DFT results

freestanding (110)-oriented monoclinic HfO2 (P21/c) thin film with a thickness of 3 cation layers, clean surface by r2SCAN+rVV10 (remark: not checked against measurements; it may have no barrier to the lower form; only metastable) => polar displacement of the cations relative to the anions in the film's middle (in-plane magnitude) 0.059 Å, polar displacement of the cations relative to the anions in the film's middle (out-of-plane magnitude) 0.083 Å
free-standing (100) film of 3 cation layers cut from body-centred tetragonal (P42/mnm) GaN, indexing cell: 5.5 × 5.5 × 3.2 Å, adsorbates: none by r2SCAN+rVV10 (remark: not checked against measurements) => polar displacement of the cations relative to the anions in the film's middle (in-plane magnitude) 0.021 Å, polar displacement of the cations relative to the anions in the film's middle (out-of-plane magnitude) 0.000 Å
a free-standing (010) film of 4 cation layers cut from antipolar orthorhombic (Pbca) ZrO2, indexed on a 10.1 × 5.3 × 5.1 Å cell, bare by r2SCAN+rVV10 (remark: not checked against measurements) => polar displacement of the cations relative to the anions in the film's middle (in-plane magnitude) 0.153 Å, polar displacement of the cations relative to the anions in the film's middle (out-of-plane magnitude) 0.000 Å
free-standing (110)-oriented anatase TiO2 film (I41/amd, 8 cation layers thick), clean surface by r2SCAN+rVV10 (remark: not checked against measurements) => polar displacement of the cations relative to the anions in the film's middle (in-plane magnitude) 0.046 Å, polar displacement of the cations relative to the anions in the film's middle (out-of-plane magnitude) 0.000 Å
freestanding (100)-oriented cubic fluorite CeO2 (Fm-3m) film 2 cation layers thick, clean surface by r2SCAN+rVV10 (remark: not checked against measurements; it may have no barrier to the lower form; only metastable) => polar displacement of the cations relative to the anions in the film's middle (in-plane magnitude) 0.095 Å, polar displacement of the cations relative to the anions in the film's middle (out-of-plane magnitude) 0.011 Å
freestanding (-101)-oriented monoclinic Hf0.5Zr0.5O2 (P21/c) thin film with a thickness of 8 cation layers, Hf/Zr alternating plane by plane, ε_xx = ε_yy = +3%, unpassivated by r2SCAN+rVV10 (remark: not checked against measurements) => polar displacement of the cations relative to the anions in the film's middle (in-plane magnitude) 0.046 Å, polar displacement of the cations relative to the anions in the film's middle (out-of-plane magnitude) 0.000 Å